Simulation summary

BaSSe$_{5}$Ta$_{2}$ (Cm) / vdW-DF3-opt1 (remark: doubtful: it includes the strain energy of another functional's geometry) / formation energy referenced to the C2/m phases of BaTa$_{2}$S$_{6}$ and BaTa$_{2}$Se$_{6}$: 3.999 meV/atom